First-principles data

With PBE, we obtain for Sr2RuNbO6 (space group P4/mmm, no. 123) (biaxial ε_∥ = +3%, (001) plane) a magnetization M of 0.1 μB per atom.

With r2SCAN, we obtain for Cd3Mn2O7 (space group I4/mmm) a magnetization M of 0.0 μB per atom.